DFT results

At the DFT-r2SCAN level, BaPtCdSn2 (Imm2) shows an E_f of -0.66 eV per atom.
According to MACE-MPA-0 (machine-learned potential), Pt3Se6S2 (P1) has an E_f of -0.20 eV per atom.
At the DFT (LDA) level, Hg6SeS5 (P1) shows an E_f of -0.26 eV per atom.
According to AM05, Mn2CdSi (P4/mmm) (remark: doubtful: it includes the strain energy of another functional's geometry) has an E_f of -0.04 eV per atom.
At the DFT-HSE06 level, Sc4ZrC4 (I4/m) (remark: doubtful: it includes the strain energy of another functional's geometry) shows an E_f of -0.52 eV per atom.
According to DFT-r2SCAN, LaYInGa (P4mm) has an E_f of -0.64 eV per atom.
At the DFT-PBEsol level, RbNa2YCl6 (R3) shows an E_f of -2.10 eV per atom.
According to DFT-r2SCAN, YCuNiB2C (I-4m2) has an E_f of -0.46 eV per atom.